r²SCAN predicts that an In atom (bonded to 5 O at 2.04 to 2.20 Å) in amorphous In-Ga-Zn oxide (In:Ga:Zn = 2:3:1) (defect-free, quenched sample 1) (remark: such values missed their lab check, which had only other elements; a learned potential made the glass) has a quadrupole coupling C_Q of ¹¹⁵In of 260 MHz and a field-gradient asymmetry η of 0.72.

HSE06 on r²SCAN geometries gives an In atom (bonded to 6 O at 2.04 to 2.53 Å) in InGaZnO4 with an amorphous structure (defect-free, melt-quenched sample 8) (remark: such values missed their lab check, which had only other elements; a learned potential made the glass) a quadrupole coupling C_Q of ¹¹⁵In of -251 MHz.

HSE06 on r²SCAN geometries predicts that an In atom (bonded to 6 O; 3.81 Å from the defect) at an O vacancy (charge 0; the missing O was bonded to 2 In and 2 Ga; nearest metals Ga at 1.5 Å, Ga at 1.9 Å, In at 2.4 Å, In at 2.5 Å and Zn at 3.5 Å) in amorphous multicomponent oxide with In, Ga and Zn cations in a mole ratio of 4:2:3 (remark: such values missed their lab check, which had only other elements; a learned potential made the glass; it may ionize in a larger cell) has a quadrupole coupling C_Q of ¹¹⁵In of -257 MHz.

LAK on r²SCAN geometries predicts that an In atom (bonded to 6 O at 2.06 to 2.48 Å) in amorphous In-Ga-Zn oxide (In:Ga:Zn = 4:1:1) (defect-free, quenched sample 1) (remark: such values missed their lab check, which had only other elements; a learned potential made the glass) has a quadrupole coupling C_Q of ¹¹⁵In of 304 MHz.